Calculated properties

Task: estimate the vdW-DF-cx result for Rb2K2Pb2SnSi (Amm2).
Answer: calculated energy gap 0.00 eV

Q: What does r2SCAN give for TiNbNi2Zn2 intermetallic (P-3m1) (under biaxial strain of +0.75% in the (0001) plane)?
A: The density of states within about 0.2 eV of the Fermi energy is 0.465 states/eV per atom, the strain energy Es is 1.451 meV per atom and the mean in-plane stress σ∥ (positive = tensile) is 2.662 GPa.

Task: estimate the r2SCAN result for the vanadium copper telluride VCuTe2 (P21/m) (up-down-up-down spin configuration).
Answer: density of states within about 0.4 eV of the Fermi energy 0.616 states/eV per atom, maximum spin magnetic moment on a single atom 1.998 μB and energy with respect to the calculation started from parallel spins 178.9 meV per V atom

Q: What does r2SCAN give for AlTi4W5 intermetallic (P4/mmm) (remark: doubtful)?
A: The Hill shear modulus is 49.31 GPa, the modulus of elasticity (Hill average) is 136.7 GPa, the elastic stiffness coefficient c11 is 241.9 GPa, the elastic stiffness coefficient c13 is 176.1 GPa, the elastic stiffness coefficient c33 is 284.0 GPa and the Poisson's ratio (Voigt–Reuss–Hill average) is 0.386.

Q: What does r2SCAN+rVV10 give for WO2 (I41/amd) (remark: doubtful)?
A: The density of states within about 0.2 eV of the Fermi energy is 0.276 states/eV per atom.

Task: estimate the PBEsol result for ScTaO4 (Cmmm) (-1% uniaxial strain along [010]).
Answer: unit cell dimension a 6.658 Å, cell length b 6.783 Å, unit-cell parameter c 3.121 Å, density ρ 6.831 g/cm³, mean distance to the closest neighbouring atom 1.996 Å and shortest center-to-vertex distance in the Sc coordination polyhedron 2.078 Å

Task: estimate the r2SCAN+D3(BJ) result for Se2Te4V3 (P3m1) (keeping the Mo3Se2Te4 lattice).
Answer: density of states within about 0.2 eV of the Fermi energy 0.185 states/eV per atom, spin polarization near the Fermi level -1.85 % and maximum spin magnetic moment on a single atom 1.245 μB

Task: estimate the r2SCAN result for Hf2Mn intermetallic (I4/mmm) (keeping the Ta2Mn lattice).
Answer: calculated energy gap 0.00 eV

Task: estimate the r2SCAN+rVV10 result for Cl2HK (P21/m).
Answer: E_form -1.44 eV per atom

Q: What does PET-OMat-S+D3(BJ) (machine-learned potential) give for Cu2HgSSe3Sn (Cm) (remark: without LO-TO splitting)?
A: The ω_max(Γ) is 306 cm-1.

Q: What does PET-OMat-S (machine-learned potential) give for NaSbTe2 (R3m)?
A: The E_form is -0.44 eV per atom.

Q: What does HSE06@PBE give for KLaSn2O6 (I-42m) (-1% biaxial strain in the (001) plane)?
A: The calculated Eg^dir is 3.515 eV.

Q: What does r2SCAN+D3(BJ) give for C2H4O2SSe (Pc) (under 3 GPa)?
A: The hole effective mass mh* harmonically averaged over directions is 1.286 m₀.

Q: What does LDA give for BaCdLaSrTe4 (P2/m)?
A: The mean atomic volume is 33.6 Å³/atom.

Q: What does PBEsol give for ordered ZnGeP0.5As1.5 (Amm2)?
A: The E_form is -0.08 eV per atom.

Q: What does MACE-MPA-0 (machine-learned potential) give for Ag2CuSiTe4 (I-42m)?
A: The E_form is -0.10 eV per atom.

Task: estimate the EAM (force field) result for Ti5MoCo4 intermetallic (P4/mmm).
Answer: Hill shear modulus 44.90 GPa, modulus of elasticity (Hill average) 121.2 GPa, elastic stiffness coefficient c11 155.8 GPa, elastic stiffness coefficient c12 123.8 GPa, elastic stiffness coefficient c13 123.6 GPa and elastic stiffness coefficient c33 155.7 GPa

Task: estimate the r2SCAN+rVV10 result for O9Si4Sn (C2) (under 4.5 GPa).
Answer: calculated energy gap 3.55 eV

Task: estimate the PBEsol result for Ca2CoWO6 (P21/c) (no spin).
Answer: energy difference ΔE relative to the calculation started from ferromagnetic (FM) order 177.2 meV per Co atom

Q: What does HSE06+D3(BJ) give for C17H15NO4 (P1) (remark: doubtful: it includes the strain energy of another functional's geometry)?
A: The E_form is -0.12 eV per atom.

Task: estimate the BLYP result for Ti2Cu3Ru intermetallic (Cmmm).
Answer: density of states within about 0.2 eV of the Fermi energy 0.906 states/eV per atom

Q: What does HSE06+D3 give for Kr (Fm-3m)?
A: The electron effective mass is 0.52 m₀.
Experimentally, Kr (solid, Fm-3m) has an electron mass of 0.5 m_e (from Wannier series of methyl iodide impurity, impurity absorption spectra).

Task: estimate the PBEsol result for La4Ta2O11 (P-1).
Answer: E_form -3.40 eV per atom

Task: estimate the r2SCAN result for YCu2Sn2 intermetallic (P4/nmm).
Answer: unit cell dimension a 4.341 Å, unit-cell parameter c 10.74 Å, density ρ 7.441 g/cm³, mean distance to the closest neighbouring atom 2.690 Å, shortest center-to-vertex distance in the Sn coordination polyhedron 2.482 Å and longest center-to-vertex distance in the Sn coordination polyhedron 2.637 Å